Computed values

At the PET-OMat-S (machine-learned potential) level, an Au substitutional on Ge in Hf₂Ge in I4/mcm, tetragonal (site fraction 1/8) shows a substitution energy of 1.15 eV.
At the LDA level, the (110) surface of BaCd in Pm-3m (11.7 Å film) shows a density of states within about 0.2 eV of the Fermi level of 0.907 states/eV per atom.
According to PBEsol, Zr₂N₂Te (11-20) in P6₃/mmc, hexagonal (thickness t = 5.5 Å) has an ionization energy of 5.37 eV.
According to r2SCAN, a Cl substitutional on C (site 2 of 5) in SiC in P3m1, trigonal (site fraction 1/20) has a lattice constant a of 3.111 Å, a lattice constant c of 12.71 Å and a change in volume per atom of 3.112 %.
At the r2SCAN+D3(BJ) level, a Zr substitutional on Ta (4-fold site) in Ta₁₀Ge₅Si in F222, orthorhombic (site fraction 1/20) shows a substitution energy of -0.29 eV.
At the HSE06 level, the (11-20) surface of GeSi3C in R-3m (5.4 Å film) (remark: doubtful: it includes the strain energy of another functional's geometry) shows a surface energy of 1.09 J/m2.
At the r2SCAN level, In₄P₂AsSb in P3m1, trigonal shows an energy of formation of -0.30 eV/atom.
At the AM05 level, V3Te in Pm-3n shows a volume of 14.3 Å³/atom.
At the PET-OMAD-S (machine-learned potential) level, CaAg₂SiS₄ in I222, orthorhombic shows a volume of 20.4 Å³/atom.
According to r2SCAN, HfCo₆Ga₅ (010) in Cmmm, orthorhombic (thickness t = 18.3 Å) has a net moment of 0.35 μB/atom.
At the r2SCAN level, a neutral V vacancy (next to 4 Ru and 4 V) in V3Ru in Fm-3m (32-atom cell) shows a density of states within about 0.4 eV of the Fermi level of 0.823 states/eV per atom.
According to r2SCAN, Sc₆ZnIn in P4/mmm, tetragonal has a density of states within about 0.4 eV of the Fermi level of 1.321 states/eV per atom.